{"formula": "Sr2CoAuN", "sg": "P4/mmm, tetragonal", "case": "Fe atom occupying an Au lattice site (Fe_Au), 1 out of 6", "xc": "HSE06", "remark": "doubtful: the cells may be in different spin or electronic states, so their differences needn't come from the stated change", "average DOS within approximately ±0.4 eV of the Fermi level [states/eV per atom]": 0.371}
{"formula": "HfPtS3Se", "case": "freestanding sheet", "xc": "LDA", "remark": "doubtful", "electron affinity (EA) [eV]": 5.43}
{"formula": "BaSr2Ca4", "sg": "P3m1, trigonal", "case": "(11-20) surface, t_film = 6.0 Å", "xc": "HSE06", "computed band-gap energy [eV]": 0.00}
{"formula": "Zr2Ta3C5", "sg": "R-3m, rhombohedral", "case": "O atom occupying a C lattice site (O_C) (site 3 of 3), x_O = 20%", "xc": "MGGAC", "average DOS within approximately ±0.4 eV of the Fermi level [states/eV per atom]": 0.369}
{"formula": "TiVMo2N4", "sg": "P-6m2, hexagonal", "case": "C atom occupying a N lattice site (C_N) (next to 3 Mo and 3 V), 1 out of 16", "xc": "PBEsol+DMFT", "largest long-lived d-shell local moment in the paramagnetic state [μ_B]": 0.129, "largest equal-time local magnetic moment of any d shell [μ_B]": 1.694}
{"formula": "Ti3Ni4Bi4", "sg": "I-42m, tetragonal", "xc": "r2SCAN", "conduction-band effective mass [m0]": 1.34}
{"formula": "Pt6Te7I", "sg": "R3m, rhombohedral", "case": "distant pair", "xc": "rMS-RPBEl", "average DOS within approximately ±0.4 eV of the Fermi level [states/eV per atom]": 0.347}
{"formula": "Ti3MoC3N", "sg": "R3m, rhombohedral", "case": "B atom occupying a C lattice site (B_C) (site 1 of 3), 1 out of 12", "xc": "r2SCAN", "average DOS within approximately ±0.4 eV of the Fermi level [states/eV per atom]": 0.345}